First-principles data

MoBAs (Cmmm, orthorhombic)
functional: r2SCAN meta-GGA
total magnetic moment per atom: 0.00 Bohr magnetons per atom

K6Bi2O (Amm2)
functional: r2SCAN+rVV10
total magnetic moment per atom: 0.00 Bohr magnetons per atom

ordered AcAs₀.₅P₀.₅ (P6₃/mmc, hexagonal)
functional: r2SCAN+rVV10
total magnetic moment per atom: 0.00 Bohr magnetons per atom

RbCa23BiZr3O32 (Fmm2)
functional: r2SCAN0
total magnetic moment per atom: 0.00 Bohr magnetons per atom